Computed values

At the MACE-MPA-0 (machine-learned potential) level, Ta5VPt2 (space group P-4m2) shows a polycrystalline shear modulus in the Voigt-Reuss-Hill approximation of 107.5 GPa, a Young's modulus (Voigt–Reuss–Hill average) of 285.9 GPa, a Γ-point frequency of the computational cell's topmost phonon branch of 178.1 cm^-1, an excess enthalpy over a mechanical mixture of Pm3̄n V₃Pt and Pm3̄n Ta₃Pt of 1.226 meV/atom, a Voigt-Reuss-Hill Poisson ratio ν_VRH of 0.330 and a polycrystalline longitudinal sound velocity of 5.040 km/s. At the DFT (PBEsol) level, Ti substituting for Hf in HfSb2 (space group I4/mcm) (1 in 8) shows a density of states N(E) averaged over approximately E_F ± 0.4 eV of 0.330 states/eV per atom. At the DFT (PBEsol) level, a neutral Y vacancy defect (Vac_Y) (next to 3 S and 3 Se) in Y₈PSe₄S₃ (space group R3̄m) (32-atom cell) shows a density of states N(E) averaged over approximately E_F ± 0.4 eV of 0.352 states/eV per atom. At the DFT (PBEsol) level, a neutral Ca vacancy in CaPd2Sn (space group P63/mmc) (32-atom cell) shows a density of states N(E) averaged over approximately E_F ± 0.4 eV of 0.495 states/eV per atom. At the hybrid DFT (HSE06) level, the neutral In self-interstitial (Inᵢ) in In₄P₃As (space group P3m1) (32-atom cell, from the pure elements) (remark: doubtful: it includes the strain energy of another functional's geometry) shows a formation energy of 3.09 eV. At the WC level, the (100) surface of LaCuIn3 (space group I4mm) (6.8 Å film) (remark: doubtful) shows a density of states N(E) averaged over approximately E_F ± 0.2 eV of 0.587 states/eV per atom. According to TASK, the LiNaSeO₄ (1 0 0) surface (space group I4̄) (7.9 Å film) has an EA of 1.76 eV. At the hybrid DFT (HSE06) level, Ag₄Pt (space group I4/m) shows a volume per atom of 17.0 Å³/atom. According to MACE-MPA-0 (machine-learned potential), a W-on-Hf substitution (W_Hf) in MoNb₄HfN₆ (space group R3) (1 in 4) has a substitution energy of 3.47 eV. At the DFT (r2SCAN) level, CdAgCuGeS₂Se₂ (space group C2) shows a volume per atom of 22.9 Å³/atom. At the SevenNet-l3i5 (machine-learned potential) level, Pt6Zn2PbSb3 (space group Pm) shows a transverse wave speed c_T in a polycrystalline solid of 1.411 km/s and a Debye temperature from elastic wave velocities of 173.6 K. According to MACE-MPA-0 (machine-learned potential), an Au-on-Ni substitution (Au_Ni) (site 2 of 2) in In₈CuAgNi₂ (space group P422) (1 in 4) has a substitution energy of -0.08 eV. At the DFT (r2SCAN) level, a neutral Zr-on-In antisite (Zr_In) in In₂Zr₉Sc (space group P4/mmm) (24-atom cell) shows a density of states N(E) averaged over approximately E_F ± 0.4 eV of 1.167 states/eV per atom. According to hybrid DFT (HSE06), a Zn-on-Al substitution (Zn_Al) (site 2 of 2) in AlIn₂P₃ (space group Pm) (1 in 4) has a calculated width of the largest electronic gap close to E_F of 1.976 eV and a calculated energy of the lowest unoccupied state relative to the highest occupied state of 0.000 eV. According to r2SCAN+D4, a sheet of InSbS (space group C2/m) (4 layers) has an EA of 3.85 eV. At the vdW-DF3-opt1 level, a neutral Sr vacancy defect (Vac_Sr) in RhIr₃Sr₂ (space group R3̄m) (24-atom cell, from the pure elements) (remark: doubtful: it includes the strain energy of another functional's geometry) shows a formation energy of 3.62 eV.